DFT results

When tetragonal F5 K1 Mn1 Rb2 in P4/mbm, tetragonal is calculated with PBE+U, the largest spin moment on one atom is 4.610 μB. We ran r2SCAN on rhombohedral Ag2 Cu8 Ta1 Y1 in R3m, rhombohedral (+2% biaxial strain in the (0001) plane) and found that its volume is 14.4 Å³ per atom. We ran PET-OMAD-S (machine-learned potential) on tetragonal Ag1 Si2 Ti1 in P4/nmm, tetragonal and found that its formation energy is -0.34 eV per atom. When monoclinic ordered Ge0.5Si2.5N4 in Pm, monoclinic (+1% biaxial strain in the (001) plane) is calculated with r2SCAN, the longest distance from N to its first shell of neighbours is 1.837 Å and the strain normal to the (001) plane is -0.748 %. When 3R-MoSe2 in R3m, rhombohedral (-2% biaxial strain in the (0001) plane) is calculated with GFN1-xTB (tight binding) (remark: doubtful: it relaxed to a cell whose proportions differ from the given one's by over 8%), the energy relative to the unstrained cell is 8.025 meV/atom and the mean in-plane stress, positive in tension is -3.300 GPa. We ran PBEsol on orthorhombic Ir1 La2 Sn4 in Amm2, orthorhombic (+3% biaxial strain in the (010) plane) and found that its longest distance from Sn to its first shell of neighbours is 3.347 Å and its strain normal to the (010) plane is -2.474 %. When tetragonal Ca2 O6 Ru1 Ta1 in P4/mmm, tetragonal is calculated with PBE, the magnetic moment is 0.10 μB per atom. We ran PBE on GaAl3B2As6 in Cm (-1% biaxial strain in the (001) plane) and found that its hole mass (harmonic mean over directions) is 0.216 m_e, its energy relative to the unstrained cell is 2.095 meV/atom and its mean in-plane stress, positive in tension is -1.610 GPa.